First-principles data

[r2SCAN+U] Pd2MnF6 in No. 146: calculated minimum direct energy gap = 1.87 eV